Calculated properties

According to r2SCAN+DMFT at 600 K with no U on the anions, paramagnetic, at long wavelengths, TbCrGeO$_5$ (Pbam, orthorhombic) has a n(ω→0) from DMFT of 2.124.

According to r²SCAN, Sc4RhIn (F-43m) has an E$_{form}$ of -0.59 eV/atom.

At the HSE06+D3 level, PbBi2Te4 (R-3m) (temperature: 300) shows a κ$_L$ along the highest-κ$_L$ direction (BTE, HSE06, 300 K) of 2.09 W/(m·K), a directionally averaged lattice thermal conductivity κ$_L$ of the isotopically pure crystal at 300 K from the HSE06 phonon BTE of 1.88 W/(m·K), a four-phonon scattering fraction for heat-carrying phonons at 300 K (BTE, HSE06) of 10.0 %, a cutoff MFP giving half of the total lattice thermal conductivity at 300 K by the BTE with the HSE06 hybrid functional of 21.5 nm, a κ$_{lat}$ (a axis, 300 K, HSE06 BTE) of 2.09 W/(m·K) and a bb component of the lattice thermal conductivity tensor at 300 K (BTE with HSE06 force constants) of 2.09 W/(m·K).

At the HSE06 level, Zn$_2$HfO$_4$ (C2/m, monoclinic) (remark: without LO-TO splitting) shows a highest-frequency Γ mode without LO–TO splitting of 740 cm-1.